Simulation summary

We ran r2SCAN on BiNdBa2O6 in No. 12 and found that its density is 7.19 g/cm³ and its energy above competing phases is -69 meV/atom.
When CuCsO in No. 63 is calculated with r2SCAN+rVV10, the density is 4.67 g/cm³, the energy above competing phases is -48 meV/atom and the cohesive energy is 3.68 eV/atom.
We ran r2SCAN+rVV10 on VS3 in No. 2 (ISPIN = 1) and found that its density is 3.51 g/cm³ and its cohesive energy is 4.28 eV/atom.
When Bi2SnRh3 in No. 63 is calculated with r2SCAN, the density is 11.51 g/cm³, the energy above competing phases is 8 meV/atom, the cohesive energy is 4.32 eV/atom and the states at Fermi level is 0.48 per eV per atom.
When In2Sc4O9 in No. 165 is calculated with r2SCAN, the density is 5.09 g/cm³ and the cohesive energy is 6.25 eV/atom.
We ran r2SCAN on AlNiNd in No. 189 and found that its density is 6.61 g/cm³, its energy above competing phases is 7 meV/atom and its states at Fermi level is 0.71 per eV per atom.
When Ga3Ba2Ge in No. 69 is calculated with r2SCAN+rVV10, the density is 5.53 g/cm³, the energy above competing phases is -10 meV/atom, the cohesive energy is 3.58 eV/atom and the states at Fermi level is 0.35 per eV per atom.
When Er2Ba3O5I2 in No. 139 is calculated with r2SCAN, the density is 6.43 g/cm³ and the energy above competing phases is 26 meV/atom.